DFT results

According to r2SCAN meta-GGA, ordered MnAs0.5P0.5 (Pmma) has a density of electronic states at εF of 0.42 per eV per atom.
At the r2SCAN meta-GGA level, Ag5Te4 (I4/m) shows a density of electronic states at εF of 0.46 per eV per atom.
According to r2SCAN+rVV10, La5Se5S (C2/m) has a density of electronic states at εF of 0.38 per eV per atom.
At the r2SCAN meta-GGA level, Sr2Ir4SnAs3 (P-4m2) shows a density of electronic states at εF of 0.35 per eV per atom.
According to r2SCAN meta-GGA, Y3PtGe3 (C2/m) has a density of electronic states at εF of 0.49 per eV per atom.
According to r2SCAN meta-GGA, Y2PdAu3 (Pmm2) has a density of electronic states at εF of 0.52 per eV per atom.
At the r2SCAN meta-GGA level, MoNi2Pt2 (C2/m) shows a density of electronic states at εF of 0.79 per eV per atom.
At the r2SCAN meta-GGA level, Ba3Pd2Ag2Zn4 (P-3m1) shows a density of electronic states at εF of 0.34 per eV per atom.
According to r2SCAN meta-GGA, CaPt4Au8 (I4/mmm) has a density of electronic states at εF of 0.47 per eV per atom.
At the r2SCAN meta-GGA level, Au2ZnGa (P4/mmm) shows a density of electronic states at εF of 0.26 per eV per atom.
At the r2SCAN meta-GGA level, Mn24Fe5 (Fmm2) shows a density of electronic states at εF of 0.82 per eV per atom.
At the r2SCAN meta-GGA level, filled beta-Mn-type Mo3Pd2N shows a density of electronic states at εF of 0.27 per eV per atom.
At the r2SCAN meta-GGA level, La2FeN2 (I4/mmm) shows a density of electronic states at εF of 0.22 per eV per atom.
According to r2SCAN meta-GGA, HfSe (I41md) has a density of electronic states at εF of 0.012 per eV per atom.
According to r2SCAN meta-GGA, CsTc(PO4)2 (R-3) has a density of electronic states at εF of 0.17 per eV per atom.
At the r2SCAN meta-GGA level, AgMnTaS4 (Imma) shows a density of electronic states at εF of 0.23 per eV per atom.